First-principles data

At the PBEsol level, hexagonal Y3Al4Ge2 (P-62m) (remark: without LO-TO splitting) shows a highest zone-center phonon of 316 cm⁻¹.
At the HSE06 level, monoclinic Na2BeGeSe2S2 (C2) (remark: doubtful: it includes the strain energy of another functional's geometry) shows an energy of mixing from Na2BeGeSe4 and Na2BeGeS4 in the I-4 structure of 4.389 meV/atom.
According to HSE06, BaCaZn2Ge2 (P-3m1) has a density of states within about 0.2 eV of the Fermi level of 0.128 states/eV per atom.
At the r2SCAN level, cubic ScAgCuSn (F-43m) shows a lowest optical phonon at the zone centre (negative if imaginary) of 102.7 cm⁻¹.
At the SOGGA level, tetragonal W2RhAl (I4/mmm) shows a volume of 14.6 Å³ per atom.
According to SG4, orthorhombic Ge7C (Amm2) has a density of states within about 0.2 eV of the Fermi level of 0.143 states/eV per atom.
According to WC, tetragonal Zr2AgAl (P4/mmm) has a volume of 18.8 Å³ per atom.
At the HSE12s level, rhombohedral AlBAsSb (R3m) shows a calculated band gap of 0.00 eV.
According to HSE06, trigonal Al2BP2As (P3m1) (-1.5% equibiaxial strain in (10-10), other strain components zero) has a calculated smallest direct gap of 2.113 eV.
At the LDA level, B5N2PAs2 (Cm) shows a hole mass (harmonic mean over directions) of 0.315 m_e.
At the PET-OMat-S (machine-learned potential) level, monoclinic ordered Si0.5Ge0.25Sn0.25 (Cm) shows a formation energy of 0.19 eV per atom.
According to r²SCAN+rVV10, trigonal In3Ga3P4Sb2 (P3m1) (+1.5% [11-20]/[1-100] shear strain) has an energy relative to the unstrained cell of 0.679 meV/atom and a shear stress of 0.568 GPa.
At the LDA level, orthorhombic ordered ZrAl0.5In0.5 (Pmmm) shows a formation energy of -0.43 eV per atom.
According to r2SCAN, trigonal Mg2ZnAs2 (P3m1) (-2.25% equibiaxial strain in (0001)) has a volume of 19.3 Å³ per atom.
At the r2SCAN level, tetragonal BaPt2Li4 (I4/mmm) (fixed BaPt2Au4 cell) shows a mean distance to the nearest neighbour of 2.832 Å and a mean distance from the Li site to its 11 nearest neighbours of 3.000 Å.
At the r2SCAN level, CsYIn2Br6 (R3) shows an electron effective mass of 2.52 electron masses.
According to r²SCAN+rVV10, monoclinic Hf3Se4Te2 (C2/m) (-1.5% equibiaxial strain in (100)) has a density of states within about 0.2 eV of the Fermi level of 0.066 states/eV per atom.
According to PBEsol, ilmenite-type NaMnCl3 has a largest spin moment on one atom of 4.446 μB.
At the PET-OMat-S (machine-learned potential) level, orthorhombic ScAgAlSn (Pmmm) shows a formation energy of -0.37 eV per atom.
According to LDA, trigonal In2AlNAs2 (P3m1) (remark: without LO-TO splitting) has a highest zone-center phonon of 512 cm⁻¹.
At the r2SCAN level, monoclinic Y2TeSeF2 (C2/m) (+1% equibiaxial strain in (010)) (remark: doubtful) shows a static dielectric constant of 18.9.
At the MS-PBEl level, tetragonal ordered BaScAs0.75P0.25 (I4mm) shows a calculated band gap of 0.00 eV.
At the PBEsol level, wolframite-type GaTaO4 (+1.2% equibiaxial strain in (001)) shows a lowest optical phonon at the zone centre (negative if imaginary) of 110.8 cm⁻¹.
According to MACE-MPA-0 (machine-learned potential), Hf2Ir2BiSb (P-4m2) has a volume of 21.8 Å³ per atom.